Computed values

monoclinic CaAg₂Cu₉ (C2/m), V(Cu)⁰ (site 3 of 3), calculated in a cell of 36 atoms
functional: r²SCAN
average outward breathing displacement of the defect's nearest neighbours: -0.034 Å
largest displacement of a host atom: 0.137 Å

monoclinic Al₆P₄AsSb (Pm), V(As)⁰, calculated in a cell of 48 atoms
functional: r²SCAN
average outward breathing displacement of the defect's nearest neighbours: -0.238 Å
largest displacement of a host atom: 0.665 Å

monoclinic MnSb₄Se₇ (C2/m), V(Sb)⁰ (7-fold site), calculated in a cell of 36 atoms
functional: r²SCAN
remark: not the ground state
average outward breathing displacement of the defect's nearest neighbours: 0.122 Å
largest displacement of a host atom: 0.602 Å

hexagonal LaRh₆Ge₄ (P6̄m2), V(Ge)⁰ (9-fold site), calculated in a cell of 33 atoms
functional: r²SCAN
average outward breathing displacement of the defect's nearest neighbours: -0.096 Å
largest displacement of a host atom: 0.175 Å

orthorhombic InBPAs (Pmm2), P(B)⁰, calculated in a cell of 32 atoms
functional: r²SCAN
average outward breathing displacement of the defect's nearest neighbours: 0.236 Å
largest displacement of a host atom: 0.479 Å

trigonal Cd₂Zn₆S₅Te₃ (P3m1), S(Te)⁰ (site 1 of 3), calculated in a cell of 48 atoms
functional: HSE06
average outward breathing displacement of the defect's nearest neighbours: -0.226 Å
largest displacement of a host atom: 0.237 Å

orthorhombic Ga₃NAs₂ (Pmm2), V(As)⁰ (site 1 of 3), calculated in a cell of 24 atoms
functional: r²SCAN
average outward breathing displacement of the defect's nearest neighbours: -0.244 Å
largest displacement of a host atom: 0.715 Å

SrCa3Zn8 (P3m1), neutral Zn vacancy (site 1 of 4), 36-atom cell
functional: r²SCAN
average outward breathing displacement of the defect's nearest neighbours: 0.001 Å
largest displacement of a host atom: 0.103 Å

ZrAuCu4 (F-43m), neutral Au-on-Cu antisite, 24-atom cell
functional: r²SCAN
average outward breathing displacement of the defect's nearest neighbours: 0.070 Å
largest displacement of a host atom: 0.076 Å

trigonal Nb₃Co₈Al (P3m1), Co(Nb)⁰ (next to 12 Co and 4 Nb), calculated in a cell of 36 atoms
functional: GGA-PBEsol
average outward breathing displacement of the defect's nearest neighbours: -0.044 Å
largest displacement of a host atom: 0.186 Å

tetragonal AgInGa₂ (P4/mmm), In(Ag)⁰, calculated in a cell of 32 atoms
functional: r²SCAN
average outward breathing displacement of the defect's nearest neighbours: 0.096 Å
largest displacement of a host atom: 0.207 Å

trigonal MgCd₅Se₂Te₄ (P3m1), V(Se)⁰ (site 2 of 2), calculated in a cell of 36 atoms
functional: r²SCAN
average outward breathing displacement of the defect's nearest neighbours: -0.262 Å
largest displacement of a host atom: 0.807 Å

Sr2Au4Ge3As (P-4m2), neutral Au vacancy (site 1 of 3), 30-atom cell
functional: r²SCAN
average outward breathing displacement of the defect's nearest neighbours: 0.043 Å
largest displacement of a host atom: 0.214 Å

rhombohedral K₃B₆O₁₀Cl (R3m), V(B)⁰ (4-fold site), calculated in a cell of 60 atoms
functional: r²SCAN
average outward breathing displacement of the defect's nearest neighbours: 0.231 Å
largest displacement of a host atom: 0.480 Å

tetragonal Ga₄NP₂As (P4̄m2), Ga(As)⁰, calculated in a cell of 32 atoms
functional: r²SCAN
average outward breathing displacement of the defect's nearest neighbours: 0.026 Å
largest displacement of a host atom: 0.091 Å

monoclinic TiMoS₂Se₂ (Pm), Ti(Mo)⁰ (next to 5 S and 1 Se), calculated in a cell of 24 atoms
functional: r2SCAN+rVV10
average outward breathing displacement of the defect's nearest neighbours: 0.001 Å
largest displacement of a host atom: 0.036 Å